Computed values

With r2SCAN, we obtain for monoclinic Nb₂Mo₃ (C2/m) (uniaxially strained by +2% along [100]) a distance from Mo to its farthest first-shell neighbor of 2.841 Å and an average Poisson strain of -0.708 %.
With PBE+D3(BJ), we obtain for monoclinic W₂MoReSe₈ (Pm) (uniaxially strained by -2.4% along [100]) a distance from Mo to its farthest first-shell neighbor of 2.781 Å and an average Poisson strain of 0.681 %.
With LDA, we obtain for monoclinic MoPt₅ (Cm) (under biaxial strain of +3% in the (001) plane) a distance from Mo to its farthest first-shell neighbor of 2.986 Å and an ε_⊥ (normal to the (001) plane) of -3.557 %.
With PBE, we obtain for orthorhombic TiMo (Cmmm) a distance from Mo to its farthest first-shell neighbor of 3.175 Å.
Calculations on orthorhombic Ti₂TaMo₃ (Cmmm) (under biaxial strain of +1% in the (001) plane) with PBEsol yield a distance from Mo to its farthest first-shell neighbor of 3.208 Å and an ε_⊥ (normal to the (001) plane) of -1.115 %.
With PBEsol, we obtain for orthorhombic molybdenum digermanide (under biaxial strain of +1.5% in the (001) plane) a distance from Mo to its farthest first-shell neighbor of 2.844 Å and an ε_⊥ (normal to the (001) plane) of -0.769 %.
Calculations on monoclinic ordered W₀.₂₅Mo₀.₇₅ (C2/m) (under biaxial strain of -1% in the (010) plane) with r2SCAN yield a distance from Mo to its farthest first-shell neighbor of 2.743 Å and an ε_⊥ (normal to the (010) plane) of 0.882 %.
With PBE+D3(BJ), we obtain for orthorhombic WMo₂ReS₈ (Imm2) a distance from Mo to its farthest first-shell neighbor of 2.399 Å.
Calculations on orthorhombic ordered W₀.₅Mo₀.₅N (Pmm2) (under biaxial strain of -1% in the (010) plane) with PBE yield a distance from Mo to its farthest first-shell neighbor of 2.227 Å and an ε_⊥ (normal to the (010) plane) of 0.632 %.
Calculations on W2MoO9 (Cmmm) (+2.25% biaxial strain in the (001) plane) with PBE yield a distance from Mo to its farthest first-shell neighbor of 1.949 Å and an ε_⊥ (normal to the (001) plane) of -0.261 %.
With PBE, we obtain for orthorhombic HfMoWTiO₈ (Pmmm) a distance from Mo to its farthest first-shell neighbor of 2.069 Å.